orthorhombic CaMg4Ir intermetallic (Pmma, No. 51) by DFT-r2SCAN -> lattice constant a 8.705 Å, cell parameter along the b axis 4.243 Å, cell parameter along the c axis 7.501 Å
monoclinic Pt5Pd7 intermetallic (Cm, No. 8), Ni(Pd) defect (site 4 of 7), 1 of 21 replaced by DFT-PBEsol -> substitution energy 0.06 eV
Bi2InS4Cl (C2/m) by DFT-HSE06 (remark: doubtful: it relaxed to a cell whose proportions differ from the given one's by over 8%) -> computed energy gap 2.64 eV
hexagonal Ta2Mn3Ni intermetallic (P6_3/mmc, No. 194) by DFT-r2SCAN (remark: doubtful: a missing or small moment may come from starting with too little spin, or none) -> ΔEf -0.06 eV atom⁻¹